Calculated properties

With PBE0-D3(BJ) on r²SCAN+rVV10 geometries, we obtain for the reaction Si-O + HF → Si-F + H-O of one molecule with one Si-O bond in a-MgSiO$_3$ (for one 1.59 Å Si–O bond chosen for a low-energy transition state, attacked Si bonded to 4 O, leaving O bonded to 1 Si and 2 Mg at 90° and 135° to that bond) (remark: not checked against measurements; a learned potential made the glass; other bonds change too; the search is unsure in glasses with a metal; counted from a lower form of the glass) an energy of the molecule beside the bond before it reacts (relative to the free gas and the empty glass) of -0.95 eV.

Calculations on the reaction P=O + NH3 → P(NH2)-OH of one molecule with one P=O bond in BPSG dielectric containing three boron and two phosphorus atoms per 14 silicon atoms (represented by Si$_{28}$B$_6$P$_4$O$_{75}$) (at one 1.46 Å bond picked for a low product, with the attacked P bonded to 4 O, and the double bond's O to 1 P) with r²SCAN on r²SCAN+rVV10 geometries (remark: not checked against measurements; the glass is a bond-switching model; other bonds change too) yield an energy of the molecule beside the bond before it reacts (relative to the free gas and the empty glass) of -1.23 eV.

Calculations on the reaction Si-O + H2O → Si-OH + H-O of one molecule with one Si-O bond in SiO$_2$ (amorphous, ordinary density, from bond switching) (for cleavage of one 1.63 Å bond selected for a low transition-state energy, where the attacked Si has 4 O neighbors and the departing O has 2 Si neighbors, with an Si–O–Si angle of 130°) with r²SCAN+rVV10 (remark: not checked against measurements; the glass is a bond-switching model) yield an energy of the molecule beside the bond before it reacts (relative to the free gas and the empty glass) of -0.31 eV.

With PBE0-D3(BJ) on r²SCAN+rVV10 geometries, we obtain for the reaction Si-C + HF → Si-F + H-C of one molecule with one Si-C bond in amorphous SiC:H dielectric whose H atomic fraction is 42% (represented by Si$_{40}$C$_{44}$H$_{60}$) (at one 1.91 Å bond picked for a low product, with the attacked Si bonded to 1 H and 3 C, and the leaving C to 1 H and 3 Si at angles of 101°, 103° and 131° to the bond) (remark: not checked against measurements; the glass is a bond-switching model) an energy of the molecule beside the bond before it reacts (relative to the free gas and the empty glass) of -0.21 eV.